{"formula": "orthorhombic PbAl₇Au₂₄La₁₆", "sg": "Fmm2", "xc": "r2SCAN", "formation energy [eV/atom]": -0.86}
{"formula": "triclinic GaCd₇Mg₂₃CuO₃₂", "sg": "P1", "xc": "r²SCANh", "formation energy [eV/atom]": -2.40}
{"formula": "monoclinic Sn₁₇Ti₅Bi₂O₄₈", "sg": "C2", "xc": "r²SCANh", "formation energy [eV/atom]": -2.07}
{"formula": "monoclinic Al₄Bi₄Ca₇O₇", "sg": "C2/c", "xc": "r2SCAN", "formation energy [eV/atom]": -2.25}
{"formula": "orthorhombic Mg₂Li₂SiTeS₄", "sg": "Imm2", "xc": "r2SCAN", "formation energy [eV/atom]": -1.24}
{"formula": "tetragonal Be₂SiC₂", "sg": "P4₂/nmc", "xc": "HSE06", "formation energy [eV/atom]": -0.10}
{"formula": "hexagonal Sc₄SbS₃", "sg": "P6₃/mmc", "xc": "r2SCAN", "formation energy [eV/atom]": -1.84}
{"formula": "monoclinic lanthanum oxysulphate", "sg": "C2/c", "xc": "r2SCAN", "formation energy [eV/atom]": -2.96}
{"formula": "rhombohedral Hf₁₆Zn₁₅GeO₄₈", "sg": "R3", "xc": "r2SCAN", "formation energy [eV/atom]": -2.83}
{"formula": "orthorhombic MoSiAs", "sg": "Pnma", "xc": "LDA", "formation energy [eV/atom]": -0.29}
{"formula": "Zr6Al6Sn2C9", "sg": "R-3m", "case": "no spin", "xc": "r²SCAN+rVV10", "formation energy [eV/atom]": -0.65}
{"formula": "orthorhombic CoFeTaTiAs₂", "sg": "Pmn2₁", "xc": "PBEsol", "formation energy [eV/atom]": -0.71}